Calculated properties

body-centered tetragonal In / PW91+SOC / density of states N(E) averaged over approximately EF ± 0.4 eV: 0.492 states/eV per atom
Ga₃N₂P (space group P6₃mc), carbon substituting for nitrogen (site 1 of 2), 25% C / LDA / density of states N(E) averaged over approximately EF ± 0.4 eV: 0.123 states/eV per atom
TiCuAl4 (space group Cmmm) / r²SCAN / density of states N(E) averaged over approximately EF ± 0.4 eV: 0.413 states/eV per atom
MoRu (space group P6̄m2), neutral molybdenum-on-ruthenium antisite defect, 36-atom cell / PBE / density of states N(E) averaged over approximately EF ± 0.4 eV: 0.993 states/eV per atom
TaN (space group P6₃/mmc), neutral tantalum-site vacancy, 36-atom cell / SCAN / density of states N(E) averaged over approximately EF ± 0.4 eV: 0.208 states/eV per atom
CuRh3 (space group Pm-3m) / PBE (remark: doubtful) / density of states N(E) averaged over approximately EF ± 0.4 eV: 1.565 states/eV per atom
ordered Ge₀.₅SiSn₀.₅C (space group P3m1), neutral tin-site vacancy, 24-atom cell / revTPSS / density of states N(E) averaged over approximately EF ± 0.4 eV: 0.242 states/eV per atom
GeSiCSn (space group P3m1), neutral germanium-on-tin antisite defect, 36-atom cell / LDA / density of states N(E) averaged over approximately EF ± 0.4 eV: 0.073 states/eV per atom
Co₂PtNi (space group Cmmm) / r²SCAN / density of states N(E) averaged over approximately EF ± 0.4 eV: 0.840 states/eV per atom / near-EF spin polarization: -68.21 % / maximum spin magnetic moment on a single atom: 1.991 μB
ordered Ba₀.₅Ca₀.₅NbO₃ (space group P4/mmm) / r²SCAN / density of states N(E) averaged over approximately EF ± 0.4 eV: 0.246 states/eV per atom
NbW₃S₃Se₅ (space group Pm) / r²SCAN+rVV10 / density of states N(E) averaged over approximately EF ± 0.4 eV: 0.230 states/eV per atom
Si4C3Ge (space group Amm2), Ga substituting for Si (next to 4 C), 1 in 16 / LDA / density of states N(E) averaged over approximately EF ± 0.4 eV: 0.078 states/eV per atom
NiZnAl4 (space group I422), Ag substituting for Zn, 1 in 4 / optB88-vdW / density of states N(E) averaged over approximately EF ± 0.4 eV: 0.382 states/eV per atom
ZrAlB₄ (space group Pmmm), under +1% of biaxial strain in the (001) plane ({10-10} on the underlying hexagonal axes) / LDA / density of states N(E) averaged over approximately EF ± 0.4 eV: 0.175 states/eV per atom
ordered Sc₃Mg₀.₅Cd₀.₅C (space group Fm3̄m) / vdW-DF-cx (remark: doubtful) / density of states N(E) averaged over approximately EF ± 0.4 eV: 0.952 states/eV per atom
Pt₂Pd₂Al₃Zn (space group Fmm2) / PBE / density of states N(E) averaged over approximately EF ± 0.4 eV: 0.370 states/eV per atom
ordered Zr₀.₅Ti₀.₅N (space group P4/mmm), under +1.5% of biaxial strain in the (001) plane / PBEsol / density of states N(E) averaged over approximately EF ± 0.4 eV: 0.416 states/eV per atom
Mo₆GaSb (space group Pm3̄) / PBEsol / density of states N(E) averaged over approximately EF ± 0.4 eV: 0.531 states/eV per atom
LaRhSi3 (space group I4mm) / PBE (remark: doubtful: the average over energy may be far from the value at the Fermi level itself, and can even change the other way) / density of states N(E) averaged over approximately EF ± 0.4 eV: 0.322 states/eV per atom
CuZnSTe (space group R3m), antimony substituting for zinc, 25% Sb / SCAN / density of states N(E) averaged over approximately EF ± 0.4 eV: 0.397 states/eV per atom
V₂AlC MAX phase (space group P6₃/mmc), neutral aluminum-on-vanadium antisite defect, 32-atom cell / r²SCAN / density of states N(E) averaged over approximately EF ± 0.4 eV: 0.501 states/eV per atom
Si2CGe (space group P3m1), N substituting for C (site 3 of 4), 1 in 12 / PBE / density of states N(E) averaged over approximately EF ± 0.4 eV: 0.178 states/eV per atom
CuCr₄FeS₈ (space group F4̄3m), phosphorus substituting for sulfur (next to 3 Cr and 1 Cu), 12.5% P / LDA (remark: not the ground state) / density of states N(E) averaged over approximately EF ± 0.4 eV: 0.626 states/eV per atom / near-EF spin polarization: -12.39 % / net spin magnetic moment per cell: 13.14 μB / maximum spin magnetic moment on a single atom: 2.888 μB
Cd₃SSe₂ (space group P3̄m1), indium substituting for cadmium (next to 6 Se), 1 in 12 / SCAN / density of states N(E) averaged over approximately EF ± 0.4 eV: 0.069 states/eV per atom